First-principles data

compound  space group  theory  remark  net magnetic moment [μB/atom]
SnCdCu₂Te₄  I4̄2m  r2SCAN+rVV10  -  0.0
WNb₆Ta₂  I4/mmm  r²SCAN  -  0.0
Ga₄Co₂Mn  Immm  r²SCAN  -  0.0
AgBiS  Pnma  r²SCAN  -  0.0
Cu2GeTe2Se  Imm2  r²SCAN  -  0.0
Nb₂NiO₆  P4₂/mnm  r2SCAN+U  -  0.0
Zr5N4  I4/m  r²SCAN  -  0.0
CuBa₂O₃  Immm  r2SCAN+rVV10  -  0.0
MgCrO4  C2/m  HSE06  -  0.0
V2Ru3Be  P4/mmm  r²SCAN  -  0.0
Ba2BiTaO6  C2/m  r²SCAN  -  0.0
Ir7VN16  P1  r2SCANh  the magnetic order is undecided  0.0
Zr₃MgN₄  I4/mmm  r²SCAN  -  0.0
BiPr₂Te  I4₁/amd  r2SCAN+rVV10  4f moments left out  0.0
W₇OsS₁₆  Cm  HSE06+D3  -  0.0
MnIr5  C2/m  r²SCAN  -  0.0
Al₂S₃  R3̄m  vdW-DF-cx  -  0.0
HoTlS₂  R3̄m  r2SCAN+rVV10  4f moments left out  0.0
Y7HgMn8Te8O48  P1  r2SCAN+U  the magnetic order is undecided  0.0
Mn₅Mg₄Te₃O₁₈  P1̄  r2SCAN+U  the magnetic order is undecided  0.2
BaSrCaMoO6  F-43m  HSE06  -  0.0
Ag₂SiS₃  Cmc2₁  r²SCAN  -  0.0
CoNi₈Zn₇O₁₆  R3̄m  r2SCAN+U  the magnetic order is undecided  0.0
Hf₂N  P4₂/mnm  r2SCAN+rVV10  -  0.0
Ho₅Sb₃  P6₃/mcm  r²SCAN  4f moments left out; the magnetic order is undecided  0.1
InNi₂Ge  Pbcm  r²SCAN  -  0.0
Zn₆TaZr  P4/mmm  r²SCAN  -  0.0
Ba₃AsP₂  P6̄2m  r2SCAN+rVV10  -  0.0
PbZrO3  Amm2  r2SCAN+rVV10  -  0.0
La6Pd13Zn4  Im-3m  r²SCAN  -  0.0
In₂Mg₅Se₈  P3̄m1  r2SCAN+rVV10  -  0.0
CrTiAs  P6̄2m  GGA-PBEsol  -  0.0